Simulation summary

1. isolated slab with 3 metal-atom layers built from bulk P21/c HfO2 in the (-111) orientation, each face losing 4 O per 44 Å² and gaining 2 F for every O lost: r2SCAN+rVV10 (remark: not checked against measurements) average bond length d_avg in cation layer 1 from the surface (mean of both sides of the slab) 2.097 angstrom, average bond length d_avg in cation layer 2 from the surface (mean of both sides of the slab) 2.118 angstrom
2. a free-standing (001) film of 6 cation layers cut from polar orthorhombic (Pca21) ZrO2, polar axis c, with 1 × (O replaced by 2 F) on each face per 27 Å² cell, faces named by its polarization as cut: r2SCAN+rVV10 (remark: not checked against measurements; the film left that phase as it relaxed, and what it became depends on the search) average bond length in cation layer 1 from the positive polar surface 2.097 angstrom, average bond length in cation layer 2 from the positive polar surface 2.139 angstrom, average bond length in cation layer 3 from the positive polar surface 2.141 angstrom, average bond length in cation layer 4 from the positive polar surface 2.141 angstrom, average bond length in cation layer 5 from the positive polar surface 2.139 angstrom, average bond length in cation layer 6 from the positive polar surface 2.097 angstrom
3. a free-standing (110) film of 8 cation layers cut from monoclinic (P21/c) Hf0.5Zr0.5O2, Hf and Zr in alternate planes, with 5 H2O taken up on each face per 38 Å² cell: r2SCAN+rVV10 (remark: not checked against measurements; some molecules are loosely bound and turn easily; sensitive to the arrangement of H) mean bond length in cation plane 1 from the higher-E_vac surface 2.127 angstrom, mean bond length in cation plane 2 from the higher-E_vac surface 2.131 angstrom, mean bond length in cation plane 3 from the higher-E_vac surface 2.135 angstrom, mean bond length in cation plane 4 from the higher-E_vac surface 2.135 angstrom, mean bond length in cation plane 5 from the higher-E_vac surface 2.136 angstrom, mean bond length in cation plane 6 from the higher-E_vac surface 2.135 angstrom